Calculated properties

BaIn2Ge2 (space group Pnma, orthorhombic)
functional: DFT (r2SCAN)
resistivity times mean free path along worst axis: 276 ×10⁻¹⁶ Ω m²

BaRh2GaP (space group I4mm, tetragonal)
functional: DFT (r2SCAN)
resistivity times mean free path along worst axis: 39.0 ×10⁻¹⁶ Ω m²

MgRh3B (space group P63/mmc, hexagonal)
functional: DFT (r2SCAN)
resistivity times mean free path along worst axis: 11.3 ×10⁻¹⁶ Ω m²

CrPd14Ga (space group P4/mmm, tetragonal)
functional: DFT (r2SCAN)
resistivity times mean free path along worst axis: 10.4 ×10⁻¹⁶ Ω m²
spin polarisation of current: 3 %

MgIr8 (space group I4/mmm, tetragonal)
functional: DFT (r2SCAN)
resistivity times mean free path along worst axis: 15.6 ×10⁻¹⁶ Ω m²

SrCa7Mn6Ti2O23 (space group P1, triclinic)
functional: r2SCAN+U
resistivity times mean free path along worst axis: 104 ×10⁻¹⁶ Ω m²
spin polarisation of current: 100 %

Mg2Sn3 (space group Imma)
functional: DFT (r2SCAN)
resistivity times mean free path along worst axis: 12.1 ×10⁻¹⁶ Ω m²

YZn11Ga (space group C2/m, monoclinic)
functional: DFT (r2SCAN)
resistivity times mean free path along worst axis: 18.1 ×10⁻¹⁶ Ω m²

PrAuBi2 (space group P4/nmm)
functional: r2SCAN+rVV10
resistivity times mean free path along worst axis: 32.8 ×10⁻¹⁶ Ω m²

Au5Zn2Al2 (space group C2/m)
functional: DFT (r2SCAN)
resistivity times mean free path along worst axis: 12.2 ×10⁻¹⁶ Ω m²

Mg6IrZn5 (space group P2/m)
functional: DFT (r2SCAN)
resistivity times mean free path along worst axis: 23.2 ×10⁻¹⁶ Ω m²

Au3Zn13 (space group Amm2, orthorhombic)
functional: DFT (r2SCAN)
resistivity times mean free path along worst axis: 10.6 ×10⁻¹⁶ Ω m²

Pt5Cu7 (space group P2, monoclinic)
functional: DFT (r2SCAN)
resistivity times mean free path along worst axis: 20.8 ×10⁻¹⁶ Ω m²

Sc6PSe5 (space group C2/m, monoclinic)
functional: DFT (r2SCAN)
resistivity times mean free path along worst axis: 37.7 ×10⁻¹⁶ Ω m²

MgAg6Ga5 (space group C2/m, monoclinic)
functional: DFT (r2SCAN)
resistivity times mean free path along worst axis: 13.8 ×10⁻¹⁶ Ω m²

SrLaAgSi3 (space group Fmmm, orthorhombic)
functional: DFT (r2SCAN)
resistivity times mean free path along worst axis: 42.8 ×10⁻¹⁶ Ω m²